First-principles data

Task: estimate the PBEsol on r2SCAN+rVV10 geometries result for (La_Hf, V_O) defect pair at the 180° domain wall parallel to (010) in the polar orthorhombic Pca2₁ phase of Hf₀.₅Zr₀.₅O₂ (tetragonal distortion pattern retained, polar layers in registry, alternating cation planes along [001], q = +1, defect pair at fractional coordinates (0, 0, 0) and (-0.25, -0.25, 0.25) of the nonpolar parent, 3-coordinate O site, 53 Å² of wall per pair, wall migration without oxygen leaving its cation tetrahedron) (remark: not checked against measurements).
Answer: DW migration barrier, defect-free, same wall area 0.127 eV